Calculated properties

Task: estimate the transition-state theory on rev-vdW-DF2//r2SCAN+rVV10 result for the etch step (*Si)SiHCl2 + HF(g) + H2O(g) → *SiH + H2O(g) + SiHCl2F(g) (HF breaking the last Si-Si back bond, with H2O as the proton's relay) on Si(111), with one H on each top Si atom (1.15 nm² cell) (remark: r2SCAN+rVV10 missed its lab check on barriers; a lower path may exist).
Answer: log₁₀ of the surface reaction rate constant k (s⁻¹) from the adsorbed state at 25 °C -20.1, log₁₀ of the surface reaction rate constant k (s⁻¹) from the adsorbed state at 250 °C -7.0 and log₁₀ of the surface reaction rate constant k (s⁻¹) from the adsorbed state at 600 °C 0.0

Q: What does transition-state theory on HSE06-D3(BJ)//r2SCAN+rVV10 give for the reaction O-H* + O-SiH2(NEt2)* → (O)2SiH2* + HNEt2 (later ligand exchange; following O-H* + SiH2(NEt2)2 → O-SiH2(NEt2)* + HNEt2; the grafted Si is bonded to one O of the surface) on amorphous SiO2 with 4.1 OH per nm² (1.45 nm² cell) (remark: r2SCAN+rVV10 missed its lab check on barriers; may be largely strain; one patch of a glass that a learned potential made)?
A: The log10 k (k in s⁻¹) at 100 °C is 3.9, the log10 k (k in s⁻¹) at 200 °C is 5.7, the log10 k (k in s⁻¹) at 300 °C is 6.9 and the log10 k (k in s⁻¹) at 400 °C is 7.7.

Task: estimate the transition-state theory on HSE06-D3(BJ)//r2SCAN+rVV10 result for the reaction SiHCl3(g) → SiHCl2* + Cl* (dissociative adsorption; the two halves go to the two atoms of one dimer) at whichever two nearby dimer atoms give the lowest path (bare Ge and bare Ge) on clean Si(001)-(2×1) whose top two atomic layers are Ge (cell cross-section 2.36 nm² parallel to the surface) (remark: r2SCAN+rVV10 missed its lab check on barriers).
Answer: log10 k (s⁻¹) for barrier crossing from the adsorbed state, 800 °C 9.8 and log10 k (s⁻¹) for barrier crossing from the adsorbed state, 1000 °C 10.1

Task: estimate the transition-state theory on ωB97M-V//r2SCAN+rVV10 result for the reaction O-SiH3* + H2O → O-SiH2(OH)* + H2 (co-reactant's ligand exchange; following O-H* + SiH3(NiPr2) → O-SiH3* + HNiPr2; the grafted Si is bonded to one O of the surface) on amorphous InGaZnO<sub>4</sub> surface with an OH density of 6.9 nm⁻² (cell cross-section 1.16 nm² parallel to the surface) (remark: r2SCAN+rVV10 missed its lab check on barriers; a higher saddle may lie on the way; one patch of a glass that a learned potential made; the barrier may be largely the molecule's release from another site).
Answer: log10 k (s⁻¹) for barrier crossing from the adsorbed state, 400 °C 1.2

Q: What does transition-state theory on ωB97M-V//r2SCAN+rVV10 with a CCSD(T) cluster correction give for the etch step (*N)2(*NH)SiF + HF(g) + H2O(g) → (*N)(*NH)SiF2 + *NH + H2O(g) (HF breaking the Si-N back bond (to *N), with H2O as the proton's relay) on (0001) surface of β-Si<sub>3</sub>N<sub>4</sub> with 6.0 OH nm⁻² and 6.0 NH nm⁻² (simulation cell with a 1.50 nm² cross-section parallel to the surface) (remark: r2SCAN+rVV10 missed its lab check on barriers; the surface is metastable, as it has a lower form)?
A: The log10 k (k in s⁻¹) at 25 °C, starting from the adsorbed state is -12.1, the log10 k (k in s⁻¹) at 250 °C, starting from the adsorbed state is -2.1 and the log10 k (k in s⁻¹) at 600 °C, starting from the adsorbed state is 3.1.

Q: What does transition-state theory on rev-vdW-DF2//r2SCAN+rVV10 give for the etch step (*Ge)GeCl3 + *Ge-Cl → *Ge-*Ge + GeCl4(g), where the two that stay were already bonded before the step (GeCl4 leaving, with a neighbour's Cl; once the site has reacted with 2 HCl) on Ge(100) 2×1 with both atoms of every dimer bearing one Cl (simulation cell with a 1.28 nm² cross-section parallel to the surface) (remark: r2SCAN+rVV10 missed its lab check on barriers; includes the strain of a crowded layer)?
A: The log10 k for crossing the barrier at 25 °C (k in s⁻¹) is -2.8, the log10 k for crossing the barrier at 250 °C (k in s⁻¹) is 4.2 and the log10 k for crossing the barrier at 600 °C (k in s⁻¹) is 7.9.

Q: What does transition-state theory on rev-vdW-DF2//r2SCAN+rVV10 give for the reaction SiH2Cl2(g) → SiHCl2* + H* (dissociative adsorption) at the two atoms of one dimer (bare Si and bare Si) on bare Si(001)-2×1 surface with one C atom occupying the closest equivalent top-layer position that has no bond to the site (cell cross-section 2.36 nm² parallel to the surface) (remark: r2SCAN+rVV10 missed its lab check on barriers)?
A: The log10 k (s⁻¹) for barrier crossing from the adsorbed state, 800 °C is 10.5 and the log10 k (s⁻¹) for barrier crossing from the adsorbed state, 1000 °C is 10.7.